Computed values

Calculations on the scandium hafnium tungsten carbide Sc$_{6}$Hf$_{2}$WC$_{8}$ (Cm) with r2SCAN yield a ΔH$_{f}$ of -0.7 eV per atom.

With r2SCAN+rVV10, we obtain for the cesium thallium fluoride CsTlF$_{3}$ (Fm$\bar{3}$m) a ΔH$_{f}$ of -2.5 eV per atom.

Calculations on Cs$_{2}$Na$_{2}$SnSi$_{11}$As$_{10}$P$_{2}$ (Pm) with r2SCAN yield a ΔH$_{f}$ of -0.3 eV per atom.

With r2SCAN+rVV10, we obtain for the lithium gallium carbide Li$_{3}$Ga$_{2}$C$_{3}$ (P$\bar{3}$m1) a ΔH$_{f}$ of -0.2 eV per atom.

With r2SCAN+rVV10, we obtain for the cesium silver hafnium telluride CsAgHfTe$_{3}$ (Cmcm) a ΔH$_{f}$ of -0.9 eV per atom.

With r2SCAN, we obtain for the sodium calcium yttrium oxide NaCa$_{2}$YO$_{4}$ (I$\bar{4}$2m) a ΔH$_{f}$ of -3.1 eV per atom.

With r2SCAN, we obtain for the rhodium tin hydride Rh$_{8}$Sn$_{32}$H (P2) (no spin) a ΔH$_{f}$ of -0.2 eV per atom.

Calculations on the Mo-Ni-Pt compound Mo$_{2}$NiPt$_{3}$ (Pmmn) with r2SCAN yield a ΔH$_{f}$ of -0.3 eV per atom.

Calculations on the Mg-Ru-Ga compound MgRu$_{4}$Ga$_{11}$ (P2/m) with r2SCAN yield a ΔH$_{f}$ of -0.4 eV per atom.

Calculations on K$_{2}$SeS$_{4}$ (P$\bar{4}$) with HSE06+D3 yield a ΔH$_{f}$ of -0.5 eV per atom.

Calculations on the lutetium yttrium carbide Lu$_{2}$Y$_{2}$C$_{3}$ (I$\bar{4}$) with r2SCAN+rVV10 yield a ΔH$_{f}$ of -0.5 eV per atom.

With r2SCAN, we obtain for MnFe$_{3}$GeTe$_{2}$ (P6$_{3}$/mmc) a ΔH$_{f}$ of -0.1 eV per atom.

Calculations on the V-Ni-Pt compound V$_{4}$Ni$_{2}$Pt$_{3}$ (Immm) with r2SCAN yield a ΔH$_{f}$ of -0.5 eV per atom.

Calculations on cadmium phosphite (CdHPO$_{3}$) (R$\bar{3}$) with r2SCAN yield a ΔH$_{f}$ of -1.7 eV per atom.

With r2SCAN, we obtain for the magnesium rhodium telluride Mg$_{4}$Rh$_{2}$Te$_{7}$ (P6$_{3}$/mmc) a ΔH$_{f}$ of -0.7 eV per atom.

Calculations on Sn6Ge16IrSbO48 (No. 1) with r2SCANh yield a ΔH$_{f}$ of -1.7 eV per atom.

With r2SCAN, we obtain for Hf9N10H2 (P-1) a ΔH$_{f}$ of -1.6 eV per atom.

Calculations on LiY$_{7}$Ni$_{7}$SiF$_{40}$ (P1) with r2SCAN+U yield a ΔH$_{f}$ of -3.4 eV per atom.

Calculations on hafnium (Hf) (Cm) with r2SCAN yield a ΔH$_{f}$ of 0.1 eV per atom.

With r2SCAN+rVV10, we obtain for Be$_{2}$SiC$_{2}$ (P4$_{2}$/nmc) a ΔH$_{f}$ of -0.1 eV per atom.

With r2SCAN, we obtain for Sm3Pd3Ga8 (Immm) a ΔH$_{f}$ of -0.8 eV per atom.

Calculations on the yttrium zirconium nitride Y$_{2}$Zr$_{3}$N$_{4}$ (R$\bar{3}$m) with r2SCAN yield a ΔH$_{f}$ of -1.7 eV per atom.

Calculations on Ba$_{3}$SiO$_{4}$(O$_{2}$) (C2/c) with r2SCAN yield a ΔH$_{f}$ of -2.8 eV per atom.

With r2SCAN+rVV10, we obtain for LiSiB6 (Cmce) a ΔH$_{f}$ of -0.2 eV per atom.